Simulation summary

Crystal; Symmetry; Case; Method; Remark; Result; experimental value
N2RuZr; #166; -; PET-OMat-S (machine-learned potential); -; V/N 10.7 Å3/atom; -
C7Pb; #187; -; PBE+D3; doubtful; density of states within about 0.2 eV of the Fermi energy 0.097 states/eV per atom; -
AgIn6Ni3; #156; (11-20)-plane biaxial strain: -3.6%; PBEsol; doubtful; elastic strain energy 29.98 meV/atom; -
Na3Li3Sb2; P3m1; -; PET-MAD-S 1.6 (machine-learned potential); -; ΔH_f -0.61 eV atom⁻¹; -
BrNdO; #67; under uniaxial strain of +1.5% in the [100] direction; PBEsol; doubtful: the gap is so narrow that the bands may be inverted; electron band mass 4.97 mₑ; -
cubic O3SrTi; #221; [111] axis strained by +1.5%, remaining dimensions unchanged; LDA; -; "elastic strain energy 2.839 meV/atom; applied uniaxial stress (σ > 0 for tension) 5.203 GPa"; -
Cs2F6Zr; #164; -; PBEsol; -; "ρ_calc 4.500 g/cc; lattice constant a 6.345 Å; unit cell dimension c 4.984 Å"; a = 6.41, c = 5.01 Å (K2GeF6 type)
MgO; -; -; PBE0; -; calculated minimum direct band gap 6.938 eV; band gap 7.8 eV (magnesia)